Calculated properties

Formula & System & Functional & Remark & Result \\
\hline
gas-phase dissociation Ga(allyl)Me → Ga(allyl) + CH3 & - & ωB97M-V//ωB97X-D3(BJ) & not checked against measurements & bond dissociation energy at 0 K 1.15 eV \\
AlN(10$\bar{1}$0) with coadsorbed OH and H, one on each first-layer Al and N atom, respectively & surface O atom (bonded to Al, and to Hf of the adsorbate; level with the adsorbate-free surface's top heavy atom) beside the adsorbed product of the step O-H* + HfCl4 → O-HfCl3* + HCl, surface concentration Γ = 1.08 nm⁻² & PBEsol ΔSCF on r2SCAN+rVV10 geometries & its lab check passed, but had no case like this; the surface is metastable, as it has a lower form; the product may have lower forms & binding energy E$_b$ of the oxygen 1s level with respect to the vacuum level of the surface without adsorbates (calibrated to one measured line) 535.50 eV \\
TiO$_2$ (anatase, (101) surface, no adsorbates) & ordered monolayer of the carboxylic acid C11H5F17O2 (R-COOH → RCOO* + H*, R = 1H,1H,2H,2H-perfluorodecyl, H* on a surface anion), 2.07 molecules/nm², 2 per cell & rev-vdW-DF2 & this kind of calculation missed its lab check; such changes were mostly too negative & work function shift ΔΦ on coating (vacuum-level step, excluding band bending) -0.46 eV \\
reaction Ti(N(CH3)2)4* → Ti(N(CH3)2)3* + N(CH3)2* on Al-terminated γ-TiAl(110) & - & optB88-vdW//rev-vdW-DF2 & the same calculation in rev-vdW-DF2 missed its lab check & activation energy from the adsorbed reactant 0.10 eV; E$_{TS}$ − E(gas-phase reactant) -1.63 eV \\
otherwise clean InN(10$\bar{1}$0) surface & reaction Mg(C5H5)2(g) + NH2* → NH(MgC5H5)* + C5H6(g) (exchange with a surface group; the two bonds swap partners) at a surface In atom, H on an adjacent N, 1.61 nm² surface cell & r2SCAN+rVV10 & the saddle covers only a later part of the step; the surface rearranged as it relaxed & Bader charge on the reacting N atom in the transition state -1.46 e; Bader charge on the reacting H atom in the transition state 0.24 e; Bader charge on the reacting Mg atom in the transition state 1.70 e \\
indium gallium oxide (amorphous, 1 In per 2 Ga) & O atom (bonded to 2 In and 2 Ga at 2.03 to 2.12 Å), defect-free, melt-quenched sample 2 & HSE06 on r2SCAN geometries & such values missed their lab check; a learned potential made the glass & NQCC C_Q for ¹⁷O -2.47 MHz \\
SiFI(ads) → SiI(ads) + F(ads) on Si-terminated IrSi(011) (axes b < a < c) & - & harmonic transition-state theory on optB88-vdW//rev-vdW-DF2 & the same calculation in rev-vdW-DF2 missed its lab check on barriers & log10(k$_f$/s⁻¹) at 200 °C 7.3; log10(k$_f$/s⁻¹) at 300 °C 8.2; log10(k$_f$/s⁻¹) at 400 °C 8.9 \\
vacant O site at the 180° domain wall lying in the (010) plane of the polar o-phase (Pca2₁) of HfO$_2$ & locally Pbca, tetragonal mode reversed, no shift of the polar layers, q = +2, 3-coordinate O site, defect at (0.25, 0.75, 0.25) in the nonpolar parent cell, 106 Å² of wall per defect & LDA on r2SCAN+rVV10 geometries & not checked against measurements; uncorrected for its images' field, which can attract the wall & binding energy of the defect to the domain wall, positive for attraction -0.002 eV; absolute energy difference between the two domains 0.000 eV \\
Cl-adsorbed InP(110) (θ = 10.9 Cl/nm², initially adsorbate-free surface) & reaction Cl(g) → Cl(surface), 1.47 nm² surface cell & HSE06//r2SCAN+rVV10 & r2SCAN+rVV10 missed its lab check on metals; a rebuilt layer, which a real surface needn't reach & avg. reaction energy, zero to current coverage -2.77 eV \\
Al(111) + 4.8 H/nm² (adsorbed on the bare surface) & removal of one surface atom as AlH3(g), 0.83 nm² surface cell & rev-vdW-DF2//r2SCAN+rVV10 & not checked against measurements; a rebuilt layer, which a real surface needn't reach; an upper bound & removal energy at the easiest site found, with any ligands taken from the surface 1.25 eV \\
neutral Sn atom interacting with a neutral Bi atom in vacuum & lowest-lying state found, measured from the free-atom dissociation limit & scalar-relativistic MP2 & not checked against measurements; lacks spin-orbit coupling, which matters here & interatomic potential at 1.2 Å 150.3 eV; interatomic potential at 1.3 Å 97.15 eV; interatomic potential at 1.4 Å 63.17 eV; interatomic potential at 1.5 Å 41.11 eV; interatomic potential at 1.6 Å 26.54 eV; interatomic potential at 1.8 Å 10.22 eV \\
a-Al$_2$O$_3$ surface covered with fluorine at 7.2 atoms/nm² & reaction Ru(tmm)(CO)3 → Ru(tmm)(CO)2* + CO (Ru(tmm)(CO)3 = tricarbonyl(trimethylenemethane)ruthenium), 1.11 nm² periodic slab, gas held at 10 Pa & transition-state theory on HSE06-D3(BJ)//r2SCAN+rVV10 & r2SCAN+rVV10 missed its lab check on sticking probabilities; one patch of a glass that a learned potential made; the slab has a lower form & base-10 logarithm of the per-site net rate in s⁻¹ at 150 °C, assuming no competing reactions -9.0; base-10 logarithm of the per-site net rate in s⁻¹ at 250 °C, assuming no competing reactions -7.5; base-10 logarithm of the per-site net rate in s⁻¹ at 350 °C, assuming no competing reactions -6.4; base-10 logarithm of the per-site net rate in s⁻¹ at 450 °C, assuming no competing reactions -5.6 \\
gas-phase fragmentation reaction [CHF$_2$OCH$_3$]⁺ → [CH$_3$]⁺ + CHF$_2$O & parent molecule: difluoromethyl methyl ether & ωB97M-V//ωB97X-D3(BJ) & not checked against measurements & D(0 K) 2.67 eV \\
elementary step Mo(NH)(PF$_3$)$_2$* → Mo(PF$_3$)$_2$* + NH* on the Mo/N termination of β-Mo$_2$N(001) & - & RPBE//rev-vdW-DF2 & - & activation energy from the adsorbed reactant 0.86 eV \\
gas-phase dissociative ionization e⁻ + InMe(NMe3) → In(NMe3)⁺ + CH3 + 2 e⁻ & - & ωB97M-V//ωB97X-D3(BJ) & not checked against measurements & minimum energy thermochemically required for the reaction at 0 K 7.08 eV \\
InGaZnO$_4$ in a low-density amorphous state at 4.75 g/cm³ & Zn atom (bonded to 4 O at 1.90 to 2.02 Å), defect-free, melt-quenched sample 2 & r2SCAN with semicore states & such values missed their lab check; a learned potential made the glass & nuclear quadrupole coupling constant C_Q of ⁶⁷Zn 23.1 MHz \\